AK13 gives Sn substituting for Fe in epsilon-FeSi (P213) (3.12% Sn) a total magnetization of the cell of 26.01 Bohr magnetons and a largest atomic spin magnetic moment of 1.283 Bohr magnetons.

M05 predicts that a neutral zinc vacancy in ordered Mg0.4Cd0.4Zn0.2Te (I-4m2) (supercell size: 50 atoms) (remark: doubtful) has a total magnetization of the cell of 2 Bohr magnetons.

HSE06 predicts that Co substituting for Ga in a sheet of InGaSTe (1 in 9) (remark: doubtful) has a total magnetization of the cell of 4 Bohr magnetons.

optPBE-vdW predicts that a neutral argon interstitial defect in MgSc2VO6 (P1) (supercell size: 30 atoms) has a total magnetization of the cell of 3 Bohr magnetons and a largest atomic spin magnetic moment of 0.918 Bohr magnetons.

PBEsol predicts that a neutral Sb vacancy (site 2 of 3) in B6P2AsSb3 (P3m1) (48-atom cell) (remark: doubtful: the moment doesn't fit the electron count, so bands are partly filled on this k-mesh) has a total magnetization of the cell of 0.677 Bohr magnetons and a largest atomic spin magnetic moment of 0.169 Bohr magnetons.

r2SCAN predicts that iron on the cobalt site (next to 9 Co and 3 Ni) in Co3PdNi (R3m) (4.76% Fe doping) (remark: doubtful: differences from other cells or methods may come from unequal k-meshes, smearings or other settings) has a total magnetization of the cell of 47.85 Bohr magnetons.

TM predicts that a neutral phosphorus vacancy (site 1 of 4) in InGa5P6 (Pmm2) (supercell size: 24 atoms) (remark: doubtful: the moment doesn't fit the electron count, so bands are partly filled on this k-mesh) has a total magnetization of the cell of 0.877 Bohr magnetons and a largest atomic spin magnetic moment of 0.103 Bohr magnetons.

r2SCAN gives a neutral magnesium vacancy in MgPd3O6 (Cmmm) (supercell size: 40 atoms) a total magnetization of the cell of 2 Bohr magnetons and a largest atomic spin magnetic moment of 0.262 Bohr magnetons.

r2SCAN+D3(BJ) gives tantalum on the cadmium site in Ag2CdSiS4 (Pmn21) (substitution level 1/4) a total magnetization of the cell of 0.926 Bohr magnetons and a largest atomic spin magnetic moment of 0.282 Bohr magnetons.

r2SCAN gives gold on the silicon site in orthorhombic MgSiN2 (Pna21) (12.5% Au doping) a total magnetization of the cell of 3 Bohr magnetons and a largest atomic spin magnetic moment of 0.644 Bohr magnetons.

r2SCAN gives germanium on the aluminum site in cryolite (Na3AlF6) (substitution level 1/4) a total magnetization of the cell of 1 Bohr magnetons and a largest atomic spin magnetic moment of 0.304 Bohr magnetons.

rVV10 gives iron on the tungsten site in 2H-WSe2 (substitution level 1/8) a total magnetization of the cell of 2 Bohr magnetons and a largest atomic spin magnetic moment of 1.977 Bohr magnetons.

LDA predicts that a neutral Al vacancy (site 2 of 2) in In3Al3B2N8 (Cmm2) (32-atom cell) has a total magnetization of the cell of 0.970 Bohr magnetons and a largest atomic spin magnetic moment of 0.333 Bohr magnetons.

r2SCAN+D4 gives Au substituting for Hg in HgGa2S2Se2 (C2) (1 in 5) a total magnetization of the cell of 0.995 Bohr magnetons and a largest atomic spin magnetic moment of 0.245 Bohr magnetons.

LDA predicts that lead on the yttrium site in YAlO3 (Pnma) (substitution level 1/8) has a total magnetization of the cell of 0.931 Bohr magnetons and a largest atomic spin magnetic moment of 0.204 Bohr magnetons.

SCAN+rVV10 gives ruthenium on the aluminum site in MgAl2O4 (Cmcm) (substitution level 1/12) a total magnetization of the cell of 0.999 Bohr magnetons and a largest atomic spin magnetic moment of 0.804 Bohr magnetons.

r2SCAN gives magnesium on the germanium site (4-fold site) in titanite-type CaGe2O5 (C2/c) (12.5% Mg doping) a total magnetization of the cell of 2 Bohr magnetons and a largest atomic spin magnetic moment of 0.506 Bohr magnetons.

HSE06 predicts that a neutral Sr-on-La antisite (site 2 of 4) in Sr3La4O9 (R3) (32-atom cell) has a total magnetization of the cell of 1 Bohr magnetons and a largest atomic spin magnetic moment of 0.152 Bohr magnetons.

r2SCAN+rVV10 predicts that a neutral lithium interstitial defect in K3CuC4N4 (R3c) (supercell size: 24 atoms) has a total magnetization of the cell of 1 Bohr magnetons and a largest atomic spin magnetic moment of 0.048 Bohr magnetons.

PBEsol+U predicts that cadmium on the copper site in CsK4CuO2Se (P4/mmm) (substitution level 1/4) (remark: doubtful: the moment doesn't fit the electron count, so bands are partly filled on this k-mesh) has a total magnetization of the cell of 0.750 Bohr magnetons and a largest atomic spin magnetic moment of 0.152 Bohr magnetons.

r2SCAN gives iodine on the sulfur site (site 3 of 5) in a sheet of Mo3S5Te (substitution level 1/15) a total magnetization of the cell of 1 Bohr magnetons and a largest atomic spin magnetic moment of 0.418 Bohr magnetons.

HISS predicts that a neutral gallium vacancy in MoCoGa (I4mm) (supercell size: 27 atoms) (remark: doubtful) has a total magnetization of the cell of 16.69 Bohr magnetons.

r2SCAN+rVV10 predicts that tellurium on the chlorine site (next to 6 Cs) in Cs3Ag2Cl3Br2 (Fmmm) (substitution level 1/9) has a total magnetization of the cell of 1 Bohr magnetons and a largest atomic spin magnetic moment of 0.780 Bohr magnetons.

LDA gives a neutral gallium vacancy in TiGaF5 (C2/c) (supercell size: 28 atoms) a total magnetization of the cell of 1 Bohr magnetons and a largest atomic spin magnetic moment of 0.153 Bohr magnetons.

PBEsol gives a neutral chlorine vacancy in CsScCdCl6 (P312) (supercell size: 27 atoms) a total magnetization of the cell of 0.991 Bohr magnetons and a largest atomic spin magnetic moment of 0.209 Bohr magnetons.

r2SCAN gives a neutral Pt-on-Ge antisite in Ti3Pt3Ge2Si (Imm2) (36-atom cell) (remark: doubtful: the moment doesn't fit the electron count, so bands are partly filled on this k-mesh) a total magnetization of the cell of 1.557 Bohr magnetons and a largest atomic spin magnetic moment of 0.268 Bohr magnetons.

HSE06 predicts that P substituting for C in YMnC2 (P63/mmc) (1 in 16) (remark: doubtful) has a total magnetization of the cell of 26.5 Bohr magnetons.

LDA gives a neutral mercury vacancy (site 5 of 5) in Hg5ZnTe6 (P3m1) (supercell size: 48 atoms) (remark: doubtful) a total magnetization of the cell of 0.000 Bohr magnetons.

r2SCAN gives arsenic on the selenium site (site 2 of 3) in ordered W0.5Mo0.5Se1.5Te0.5 (P-6m2) (substitution level 1/18) (remark: doubtful) a total magnetization of the cell of 0.198 Bohr magnetons and a largest atomic spin magnetic moment of 0.035 Bohr magnetons.

PBEsol predicts that antimony on the cadmium site in CdZn2Se3 (P3m1) (substitution level 1/4) (remark: doubtful: the moment doesn't fit the electron count, so bands are partly filled on this k-mesh) has a total magnetization of the cell of 0.888 Bohr magnetons and a largest atomic spin magnetic moment of 0.179 Bohr magnetons.

PBEsol gives a neutral bromine-on-antimony antisite defect in Ca3SbBr3 (Pm-3m) (supercell size: 28 atoms) a total magnetization of the cell of 0.005 Bohr magnetons and a largest atomic spin magnetic moment of 0.000 Bohr magnetons.

MS-PBEl gives a neutral indium vacancy (site 2 of 3) in ordered In0.375Ga0.625P0.75As0.25 (R3m) (supercell size: 48 atoms) (remark: doubtful) a total magnetization of the cell of 1 Bohr magnetons.